Simulation summary

With r2SCAN, we obtain for orthorhombic Pt10SrY [Pmmm, No. 47] a mean Bader effective charge QB of Sr of 1.47 e, a mean Bader effective charge QB of Y of 1.98 e and a mean Bader effective charge QB of Pt of -0.35 e.
With r2SCAN+U+rVV10, we obtain for NaVI4 [P-1] an in-plane hole effective mass of 0.88 m_e, a mh* (DOS) of 2.0 m_e, an effective density of states for holes at room temperature of 7.1e+19 cm^-3, an energy offset ΔE to the next same-spin valence band of 0.07 eV and a magnitude of the VBM offset between spin channels of 0.08 eV.
Calculations on triclinic Fe2Mn3O24P6V [P1, No. 1] with r2SCAN+U shifted to the HSE06 gap yield a long-wavelength index of refraction of 1.93, an ε∞ of 3.72, a n(589 nm) of 2.08, an optical anisotropy Δn in the long-wavelength limit of 0.043, an optical anisotropy Δn (589 nm) of 0.139 and a threshold energy for direct absorption of 1 per micrometer of 2.40 eV.
Calculations on tetragonal PdZn2Zr3 [P4mm, No. 99] with r2SCAN yield an orbital-resolved DOS at EF for Zr 4d (eV⁻¹ per Zr atom) of 0.98, an orbital-resolved DOS at EF for Pd 4d (eV⁻¹ per Pd atom) of 0.20 and an orbital-resolved DOS at EF for Zn 3d (eV⁻¹ per Zn atom) of 0.014.
With r2SCAN+U+rVV10, we obtain for CsTlCuCl4 [P21/m] a Bader volume averaged over Cs sites of 37.7 Å^3, a Bader volume averaged over Tl sites of 29.8 Å^3, a Bader volume averaged over Cu sites of 12.2 Å^3 and a Bader volume averaged over Cl sites of 31.0 Å^3.
Calculations on tetragonal CaPd8Pt4 [I4/mmm, No. 139] with r2SCAN yield an orbital-resolved DOS at EF for Ca 3d (eV⁻¹ per Ca atom) of 0.096, an orbital-resolved DOS at EF for Pd 4d (eV⁻¹ per Pd atom) of 1.05 and an orbital-resolved DOS at EF for Pt 5d (eV⁻¹ per Pt atom) of 1.19.
With HSE06, we obtain for tetragonal O6TaTi2 [P42nm, No. 102] a highest Ti on-site moment magnitude within atom-centered spheres of 0.67 μB.
Calculations on orthorhombic Cl5Dy3S2 [Pnma, No. 62] with HSE06 (remark: 4f levels left out) yield a calculated energy band gap of 4.31 eV.